Compound  Space group  System  Theory  Remark  Result
ULa2O6  P-3m1  (11-20) surface, 3.9 Å film  BLYP  -  surface energy σ 0.46 J/m2
Pd<sub>5</sub>Fe<sub>3</sub>(110) surface  P4/mmm  7.6-Å-thick slab  r²SCAN  -  D(E) averaged from about 0.2 eV below to about 0.2 eV above E<sub>F</sub> 0.746 states/eV per atom; spin polarization near E<sub>F</sub> -58.56 %; maximum local spin moment 3.410 Bohr magnetons
MoTi<sub>4</sub>Si<sub>3</sub>  Cmmm  neutral silicon-on-molybdenum antisite, 32 atoms/cell  r2SCAN+D3(BJ)  -  D(E) averaged from about 0.4 eV below to about 0.4 eV above E<sub>F</sub> 0.693 states/eV per atom
Ni<sub>7</sub>TaAs<sub>2</sub>(100) surface  I4/mmm  7.3-Å-thick slab  SOGGA  doubtful: it includes the strain energy of another functional's geometry  surface energy σ 1.97 J/m2